DFT results

Compound & Space group & Method & Remark & Theoretical band gap [eV] \\
\hline
C13H18N2O & P21 & DFT-HSE06 & - & 4.45 \\
C10H14Br2Ru & P-1, no. 2 & DFT-HSE06 & - & 3.45 \\
AlLaGe2 & P-3m1, no. 164 & DFT-r2SCAN & - & 0.00 \\
Ba4PI2Br & P2/m, no. 10 & DFT-HSE06 & - & 0.00 \\
weberite-type ScMgNa2F7 & - & DFT-HSE06 & - & 8.67 \\
Rb3K3MnBr8 & R-3m & r2SCAN+U+rVV10 & - & 3.87 \\
AlMnCrTi & F-43m, no. 216 & DFT-HSE06 & - & 0.00 \\
InEr3Na4O8 & R-3m, no. 166 & DFT-HSE06 & 4f levels left out & 4.55 \\
WCs3F6 & P4/mnc, no. 128 & DFT-HSE06 & - & 2.61 \\
Cr6LaS8 & R-3, no. 148 & DFT-HSE06 & - & 0.21 \\
HfCdK2S4 & P2/m, no. 10 & DFT-HSE06 & - & 1.92 \\
CuLaO2 & P63/mmc, no. 194 & DFT-HSE06 & - & 3.82 \\
C19H12ClN3O & P-1, no. 2 & DFT-HSE06 & - & 2.78 \\
Mn2CdCl6 & P-31m, no. 162 & DFT-HSE06 & - & 4.75 \\
MnK3Cl5 & I4/mcm, no. 140 & r2SCAN+U+rVV10 & - & 4.86 \\
SrZn2InSn & I4mm & DFT-r2SCAN & - & 0.00 \\